Calculated properties

With r2SCAN, we obtain for CaTaNO2 [P4/mmm] a crystal density of 6.921 g/cm3, a mean nearest-neighbor separation of 2.159 Å, a unit-cell edge length a of 3.969 Å, a c-axis lattice parameter of 4.067 Å and an average distance from the Ca site to its 12 nearest neighbors of 2.830 Å. Calculations on Mg3Hg2Se2Te3 [Imm2] with PBEsol yield a crystal density of 5.375 g/cm3, a mean nearest-neighbor separation of 2.710 Å, a unit-cell edge length a of 4.479 Å, a b-axis lattice constant of 4.485 Å, a c-axis lattice parameter of 31.21 Å and an average distance from the Hg site to its 4 nearest neighbors of 2.711 Å.